Calculated properties

freestanding ZrO2 membrane with (001) faces and 6 cation layers, derived from the monoclinic P21/c polymorph, H2O uptake: 3 per 27 Å² per face | HSE06 on r²SCAN+rVV10 geometries (remark: not checked against measurements) | energy relative to the bulk monoclinic (P21/c) phase and free H2O at 0 K: -69.5 meV per cation
freestanding Hf0.5Zr0.5O2 membrane with (010) faces and 6 cation layers, derived from the monoclinic P21/c polymorph, Hf and Zr on alternating planes, each surface covered with 1 H2O per 27 Å² cell | HSE06 on r²SCAN+rVV10 geometries (remark: not checked against measurements) | energy relative to the bulk monoclinic (P21/c) phase and free H2O at 0 K: 176.3 meV per cation
t-HfO2 (101) slab in vacuum (P42/nmc, 5 cation layers), orientation given for a 3.6 × 3.6 × 5.2 Å bulk cell, each surface carrying 3 adsorbed H2O per 45 Å² | PBEsol on r²SCAN+rVV10 geometries (remark: not checked against measurements; it may have no barrier to the lower form; only metastable) | energy relative to the bulk monoclinic (P21/c) phase and free H2O at 0 K: 111.0 meV per cation